Calculated properties

## amorphous GaZnO_x (Ga/Zn = 1/2), O atom (neighbours Ga at 1.85 Å (which has 4 O), Ga at 1.90 Å (4 O), Zn at 1.94 Å (4 O); 2.88 Å from the defect) at an O vacancy (charge +2; the missing O was bonded to 1 Ga and 3 Zn; nearest metals Zn at 2.1 Å, Ga at 2.3 Å, Zn at 2.5 Å, Zn at 2.7 Å and Zn at 2.9 Å), 1 eV broadening, energies calibrated against the measured ZnO peak
r²SCAN with half a core hole results
remark: not checked against measurements; a learned potential made the glass; includes a lasting rearrangement of the glass
height of the only peak in the O K-edge absorption cross-section: 1.67 Mb

## cubic zirconium monocarbide (ZrC) (space group Fm3̄m), Y dopant on a Zr site, rich limits from the elemental reference phases or the onset of spontaneous vacancy formation, neglecting secondary compound phases
optB86b-vdW on r²SCAN geometries results
remark: not checked against measurements
solution energy of Y under Zr-rich conditions, relative to bulk Y: 0.93 eV
solution energy of Y under C-rich conditions, relative to bulk Y: -0.26 eV

## the aqueous cleavage of the Ge-O bond of Ge(OH)3-OGe(OH)3 (a cluster model of GeO2) by HF, no further explicit waters, etchant at 1 mol/L, associative path
ωB97M-V/SMD//B3LYP-D4 results
remark: this method missed its lab check
relative Gibbs energy of the pre-reactive complex (25 °C, separated reactants as zero): -0.5 kJ mol⁻¹
Gibbs free energy of the first transition state (Ge-F bond formation and H transfer) relative to the separated reactants at 25 °C: 48.3 kJ mol⁻¹
ΔG(separated reactants → intermediate adduct) at 25 °C: -10.6 kJ mol⁻¹
G(TS2) − G(separated reactants) for Ge–O bond breaking with H transfer at 25 °C: 63.2 kJ mol⁻¹
G_rel of the product complex (25 °C, reference: infinitely separated reactants): -3.8 kJ mol⁻¹

## CH₃CHCH₂N(CH₃)CH₃ adsorbed on the (010) surface of NiSi with mixed Ni/Si termination (lattice parameters b < a < c)
RPBE//rev-vdW-DF2 results
remark: the same calculation in rev-vdW-DF2 missed its lab check
ΔEf (vs. CH₄(g), NH₃(g), H₂(g)): 4.78 eV

## monoclinic HfO2 (space group P21/c), Sc on Hf's site next to interstitial H, charge +1, spin 1/2, about C1 symmetry, nucleus: H with 1 O at 0.98 Å and 1 Sc at 2.27 Å, part of the defect, 2.67 Å from the atom with the most spin
HSE results
¹H isotropic hyperfine coupling constant: 0.26 MHz
axial component b of the ¹H hyperfine tensor (with A∥ = a + 2b): 3.03 MHz
Voronoi spin population of the atom: -0.001 electrons

## amorphous InZnO_x (In/Zn = 2/1), O atom (bonded to 2 In and 1 Zn at 2.04 to 2.12 Å), defect-free quenched configuration #4
LAK on r²SCAN geometries results
remark: such values missed their lab check; a learned potential made the glass; the sign means little, as η is near 1
¹⁷O NMR quadrupolar coupling parameter C_Q: 4.57 MHz

## reaction 3 MoO2Br2(g) + 2 Si2H6(g) → Mo(s) + 2 MoOBr3(g) + 4 SiO(g) + 6 H2(g)
optB88-vdW//rev-vdW-DF2 results
remark: this method missed its lab check, putting depositions too far uphill
electronic reaction energy ΔEr: 5.51 eV
ΔG_rxn (200 °C, each gas at 1 bar): 0.82 eV
ΔG_rxn (300 °C, each gas at 1 bar): -0.09 eV
ΔG_rxn (400 °C, each gas at 1 bar): -0.99 eV

## V_Ge near the SiO₂/Si₀.₅Ge₀.₅(001) interface with Si₀.₅Ge₀.₅ coherently strained to Si, distance into Si₀.₅Ge₀.₅ from interface 2: 9.1 Å, first coordination shell of 2 Ge and 2 Si
TASK results
remark: one site in one model; not converged with the cell's size; the same calculation in HSE06 missed its lab check
0/-1 trap level above the Si₀.₅Ge₀.₅ valence band edge: 0.05 eV

## gaseous InH(OH2), name: aquahydridoindium
G0W0@ωB97X-D3(BJ)//ωB97X-D3(BJ) results
remark: not checked against measurements
electron binding energy of occupied level 2, numbered downward from the highest with degenerate levels taken together: 11.6 eV
electron binding energy of occupied level 3, numbered downward from the highest with degenerate levels taken together: 13.5 eV
electron binding energy of occupied level 4, numbered downward from the highest with degenerate levels taken together: 15.4 eV
electron binding energy of occupied level 5, numbered downward from the highest with degenerate levels taken together: 19.5 eV
electron binding energy of occupied level 6, numbered downward from the highest with degenerate levels taken together: 23.9 eV
electron binding energy of occupied level 7, numbered downward from the highest with degenerate levels taken together: 32.9 eV

## hexagonal La2O3 (space group P-3m1), Hf on La's site next to a vacancy of O, charge -2, spin 3/2, on the O site with 4 La at a mean 2.39 Å, about C3v symmetry, nucleus: O with 1 Hf at 2.02 Å and 3 La at 2.43 to 2.67 Å, 2.67 Å from the atom with the most spin, mean of 3 alike
HSE results
remark: the ground state is unsure
isotropic ¹⁷O hyperfine constant A_iso: -1.77 MHz
anisotropic ¹⁷O hyperfine coupling constant b (A∥ = a + 2b): -1.16 MHz
¹⁷O quadrupole coupling constant: -1.45 MHz
asymmetry of the EFG tensor: 0.52
Voronoi spin population of the atom: 0.107 electrons
s-projected spin magnetization within the atom's PAW sphere: 0.001 electrons

## amorphous GaZnO_x (Ga/Zn = 5/1), O atom (bonded to 3 Ga and 1 Zn; 3.32 Å from the defect) at an O vacancy (charge +2; the missing O was bonded to 3 Ga; nearest metals Ga at 2.2 Å, Ga at 2.5 Å, Ga at 2.6 Å, Ga at 3.1 Å and Zn at 3.1 Å)
r²SCAN results
remark: such values missed their lab check; a learned potential made the glass
¹⁷O NMR quadrupolar coupling parameter C_Q: 2.90 MHz
asymmetry ηQ of the quadrupole coupling tensor: 0.37

## gas-phase ligand exchange CpRu(CO)2Et + BCl₃ → CpRu(CO)2Cl + BCl₂CH₂CH₃
PW6B95-D3(BJ)//ωB97X-D3(BJ) results
remark: not checked against measurements
enthalpy of activation at 298 K (singlet pathway, from separated reactants): 33.6 kJ mol⁻¹